First-principles data

| Formula | Symmetry | System | Functional | Remark | E_surf [J m-2] |
|---|---|---|---|---|---|
| PtAu7 | Fm-3m | (211)-oriented surface | DFT (r2SCAN) | - | 1.13 |
| Mg8Au6Al | R-3 | (10-10) surface | DFT (r2SCAN) | - | 0.98 |
| YSc3O6 | P2_1/m | (10-3)-oriented surface | r2SCAN+rVV10 | - | 1.67 |
| Sc2Rh3In | P-3m1 | (10-14)-oriented surface | DFT (r2SCAN) | - | 1.69 |
| Gd2ReO5 | P4/n | (101) surface | DFT (r2SCAN) | - | 1.08 |
| PbSe3 | P2_1/m | (101)-oriented surface | r2SCAN+rVV10 | - | 0.24 |
| Dy2CO | C2/c | (11-1)-oriented surface | DFT (r2SCAN) | - | 1.37 |
| Nb5Ga3 | I4/mcm | (211)-oriented surface | DFT (r2SCAN) | - | 2.39 |
| ordered Cd0.8Zn0.2Se | R3m | (11-20)-oriented surface | r2SCAN+rVV10 | - | 0.45 |
| AgIn5Te8 | P-42m | (001)-oriented surface | DFT (r2SCAN) | may be polar | 0.25 |
| GeSe2 | Fdd2 | (001)-oriented surface | DFT (r2SCAN) | - | 0.21 |
| Ba4O3 | R-3m | (01-15)-oriented surface | r2SCAN+rVV10 | - | 0.44 |
| SrAg2GeSe4 | I222 | (001) surface | DFT (r2SCAN) | - | 0.35 |
| AgBiW2O8 | C2/m | (130) surface | DFT (r2SCAN) | - | 0.43 |
| AgMn4Se8 | F-43m | (311)-oriented surface | DFT (r2SCAN) | - | 0.36 |
| Sr2Rh2Al | C2/c | (20-1) surface | DFT (r2SCAN) | - | 0.91 |
| V3Zn | Pm-3n | (211)-oriented surface | DFT (r2SCAN) | - | 2.17 |
| Mg3WO6 | P2_1/c | (11-1)-oriented surface | DFT (r2SCAN) | - | 1.26 |
| Cu2ZnGeTeS3 | P1 | (010)-oriented surface | r2SCAN+rVV10 | - | 0.59 |
| MgFeGaO4 | P4_122 | (001)-oriented surface | DFT (r2SCAN) | - | 1.49 |
| LaY7O12 | C2/c | (110)-oriented surface | DFT (r2SCAN) | - | 1.22 |
| MgRu2O6 | P4_2/mnm | (101)-oriented surface | DFT (r2SCAN) | - | 1.34 |
| L12 FePd3 | - | (111)-oriented surface | DFT (r2SCAN) | - | 1.62 |
| TlTeS | P1 | (001)-oriented surface | DFT (r2SCAN) | - | 0.15 |
| CaHg2 | P6/mmm | (0001)-oriented surface | DFT (r2SCAN) | - | 0.67 |
| SrAlGe | P-6m2 | (10-12)-oriented surface | DFT (r2SCAN) | - | 0.86 |
| GaVO4 | I-4 | (100)-oriented surface | DFT (r2SCAN) | - | 0.66 |
| NaTlS3 | Cmc2_1 | (101)-oriented surface | r2SCAN+rVV10 | - | 0.29 |
| Ba2CaGe2N2 | P2_1/m | (20-1)-oriented surface | DFT (r2SCAN) | - | 0.63 |
| KMgAsO4 | Pna2_1 | (100)-oriented surface | DFT (r2SCAN) | perhaps lowered by a distortion | 0.60 |
| Zr3Cu2O | P4132 | (111) surface | r2SCAN+rVV10 | - | 1.89 |
| YSn2 | Cmmm | (170) surface | DFT (r2SCAN) | perhaps lowered by a distortion | 0.52 |